{"formula": "SiI2N(C(CH3)(NCH3))(CH3) at the Co/Si-terminated CoSi(100) surface", "xc": "rev-vdW-DF2", "d_C–C of the adsorbed species [Å]": 1.50, "r(N–Si) within the adsorbate [Å]": 1.94, "length of the longest Si-I bond within the adsorbed species [Å]": 2.78}
{"formula": "amorphous Al2O3 surface with an OH density of 7.2 nm⁻²", "case": "dicarbonyl(methylcyclopentadienyl)(nitrosyl)molybdenum adsorbed on a full inhibitor layer of (dimethylamino)trimethylsilane (bound by SiMe3(NMe2) + H* → SiC3H9* + C2H7N; 2.7 per nm²), less one molecule per cell,, 1.11 nm² cell, gas at 10 Pa", "xc": "transition-state theory on ωB97M-V//r2SCAN+rVV10", "remark": "not checked against measurements; one patch of a glass that a learned potential made; the slab has a lower form; with estimated vibrations", "log10 of the equilibrium fractional coverage of the molecular (non-dissociated) precursor state at 250 °C, ignoring its reactions": -5.6}
{"formula": "gaseous W(CO)(N2)⁻", "case": "doublet, anion of: carbonyl(dinitrogen)tungsten", "xc": "ωB97X-D3(BJ)", "zero-point energy [eV]": 0.416, "harmonic frequency of the softest vibrational mode [1/cm]": 90, "highest harmonic vibrational frequency [1/cm]": 2004}
{"formula": "neutral Tc atom interacting with a neutral Hg atom in vacuum", "case": "lowest electronic state found, relative to the separate atoms", "xc": "scalar-relativistic Hartree-Fock", "remark": "not checked against measurements", "V(r = 1.5 Å) [eV]": 39.46, "V(r = 1.6 Å) [eV]": 28.01, "V(r = 1.8 Å) [eV]": 13.61, "V(r = 2 Å) [eV]": 6.693, "V(r = 2.2 Å) [eV]": 3.402, "V(r = 2.4 Å) [eV]": 1.868}
{"formula": "OH-terminated amorphous SiO2 (4.1 OH nm⁻²)", "case": "Cl atom (bonded to Ta; Cl-Ta 2.26 Å) of intact adsorbed TaCl5, coverage 0.69 per nm²", "xc": "HSE06 ΔSCF on r2SCAN+rVV10 geometries", "remark": "not checked against measurements; one small patch, and a learned potential made the glass; the surface is metastable, as it has a lower form", "Cl 2p3/2 XPS peak shift on the binding-energy scale (zero at Cl bonded to Ta in gas-phase TaCl5, with its heavy neighbor 2.27 Å away) [eV]": -1.18}
{"formula": "gas-phase dissociative electron attachment e⁻ + PCl2(OEt) → PCl2 + OEt⁻", "xc": "CCSD(T)//ωB97X-D3(BJ)", "remark": "not checked against measurements", "minimum energy thermochemically required for the reaction at 0 K [eV]": 2.15}
{"formula": "Al0.75Sc0.25N (wurtzite), Y content 16.7% of cation sites", "case": "(0001) film at 0% biaxial strain, one quasi-random Al28Sc12Y8N48 cell, uniform polarization reversal through the layered hexagonal structure", "xc": "DFT-r2SCAN", "remark": "not checked against measurements", "ferroelectric switching barrier [meV per formula unit]": 246.4, "energy difference between the reversed and initial states at fixed dopant positions [meV per formula unit]": -2.1}
{"formula": "amorphous In-Ga-Zn oxide (In:Ga:Zn = 3:1:1)", "case": "O atom (bonded to 4 In; 2.99 Å from the defect) (the lower in coupling of 2 such) at interstitial H (charge -1; as H on metal; nearest metals In at 2.0 Å, In at 2.0 Å, In at 2.8 Å, In at 2.9 Å and In at 3.0 Å)", "xc": "LAK on r2SCAN geometries", "remark": "such values missed their lab check; a learned potential made the glass; usually not the lowest form at this charge; includes a lasting rearrangement of the glass", "C_Q(¹⁷O) [MHz]": 0.92}